Calculated properties

orthorhombic CaCo2Ga3 [#63] | r²SCAN+DMFT at 600 K with a fixed double counting (remark: with mostly assumed scattering) | paramagnet's electronic thermal conductivity at 600 K by DMFT 18.2 W/(m K)
trigonal Fe3GaSi2 [#164], double counting: fixed, bands: r2scan, kelvin: 600 | r²SCAN+DMFT at 600 K with a fixed double counting (remark: with mostly assumed scattering) | paramagnet's electronic thermal conductivity at 600 K by DMFT 41.3 W/(m K)
SmCoGe [Pnma] | r²SCAN+DMFT at 600 K with a fixed double counting (remark: with mostly assumed scattering) | paramagnet's electronic thermal conductivity at 600 K by DMFT 10.9 W/(m K)
monoclinic Al2O15Ti7 [#12], double counting: fixed, bands: r2scan, kelvin: 600 | r²SCAN+DMFT at 600 K with a fixed double counting (remark: with mostly assumed scattering) | paramagnet's electronic thermal conductivity at 600 K by DMFT 4.8 W/(m K)
tetragonal BeFe2 [#140], u: 6.3, j: 0.4, double counting: fixed, bands: r2scan, kelvin: 600 | r²SCAN+DMFT at 600 K with U = 6.3 eV, J = 0.4 eV and a fixed double counting (remark: with mostly assumed scattering) | paramagnet's electronic thermal conductivity at 600 K by DMFT 25.6 W/(m K)
orthorhombic Ba4Cu3Mn2O4S4 [#72] | PBEsol+DMFT at 600 K (remark: with mostly assumed scattering) | paramagnet's electronic thermal conductivity at 600 K by DMFT 1.6 W/(m K) | paramagnet's power factor at 600 K by DMFT 4.7 μW/(cm K²)
MnGaAl3 [Imma] | r²SCAN+DMFT at 600 K with a fixed double counting (remark: with mostly assumed scattering) | paramagnet's electronic thermal conductivity at 600 K by DMFT 11.3 W/(m K)
4H-barium rhodate [#194] | r²SCAN+DMFT at 600 K (remark: with mostly assumed scattering) | paramagnet's electronic thermal conductivity at 600 K by DMFT 4.1 W/(m K)
cubic PtV7 [#229] | r²SCAN+DMFT at 600 K with a fixed double counting (remark: with mostly assumed scattering) | paramagnet's electronic thermal conductivity at 600 K by DMFT 45.7 W/(m K)
Co2Ge [Pnma] | r²SCAN+DMFT at 600 K with a fixed double counting (remark: with mostly assumed scattering) | paramagnet's electronic thermal conductivity at 600 K by DMFT 15.3 W/(m K)